Simulation summary

| Formula | Symmetry | Case | Theory | Remark | Result | lab value |
|---|---|---|---|---|---|---|
| In$_4$NP$_2$Sb | P$\bar{4}$m2, no. 115 | point defect As$_\text{P}$, 1 out of 8 | WC | doubtful | density of states within about 0.4 eV of the Fermi level 0.130 states/eV per atom | - |
| GaN | P6$_3$mc, no. 186 | neutral point defect Vac$_\text{N}$, (0001) biaxial strain ε = +3.6%, 36-atom cell, N-rich limit | LDA | doubtful: it includes the strain energy of another functional's geometry | defect formation energy 4.6 eV | - |
| In3GaTe2Se2 | P3m1 | Br substituting for Se (next to 3 Ga), 1 in 8 | PBE+D4 | doubtful | net spin moment of the cell 0.099 μB; largest spin moment on one atom 0.010 μB | - |
| AgCl | - | (110)-oriented film, approximately 10 Å thick, with Au on the outermost Ag sites | GGA-PBEsol | doubtful | density of states within about 0.2 eV of the Fermi level 0.159 states/eV per atom | - |
| Ru$_2$Rh | C2/c, no. 15 | (001) facet, 10.6 Å thick layer | PET-MAD-S 1.6 (machine-learned potential) | - | surface energy 2.7 J/m² | - |
| PdSeS | P2$_1$2$_1$2$_1$, no. 19 | - | GGA-PBEsol | - | lattice constant a 5.619 Å; lattice constant b 5.719 Å; lattice constant c 7.411 Å | - |
| Sn$_2$GeS$_2$Se$_4$ | - | neutral point defect Sn$_\text{Se}$ (site 3 of 4) in a sheet, 27 atoms per supercell | HSE | doubtful | electron affinity 4.6 eV | - |
| Nb$_2$O$_5$ | Pmmn, no. 59 | (010) facet, 6.5 Å thick layer | r²SCAN | - | calculated band gap 2.3 eV | bulk Nb2O5 (amorphous): band gap 3.4 eV |
| Li$_2$AgPb | - | (110)-oriented film, approximately 9 Å thick, with Mg on the outermost Pb sites | GGA-PBEsol | - | work function 3.7 eV | - |
| CuPt-ordered Ga2AsSb | R3m | (11-20) surface, 6.3 Å film | r²SCAN | doubtful: it includes the strain energy of another functional's geometry | surface energy 0.6 J/m² | - |
| Hf$_3$ZrSn$_4$S$_8$Se$_8$ | - | two-dimensional structure | PET-MAD-S 1.6 (machine-learned potential) | - | energy of formation -1.0 eV per atom | - |
| rhombohedral Bi$_2$Se$_3$ | - | two-dimensional structure, layer count 1 | PBE+D3(BJ) | - | cleavage energy 0.4 J/m² | - |
| Li2AgP | P63/mmc | (0001) surface, 3.8 Å film | GGA-PBE | - | electron affinity 1.9 eV | - |
| Mg2Ir4GaSb | R-3m | neutral Ir vacancy (14-fold site), 32-atom cell, from the pure elements | PET-OMat-S (machine-learned potential) | - | defect formation energy -0.1 eV | - |
| NbWAl$_{10}$ | P312, no. 149 | - | GGA-PBE | - | lattice constant a 4.953 Å; lattice constant c 8.973 Å | - |
| ZB InP | - | (110) facet, 12.6 Å thick layer | GGA-PBE | - | electron affinity 4.2 eV | electron affinity 4.38 eV (single crystal, (110) face, photoelectric threshold minus gap) |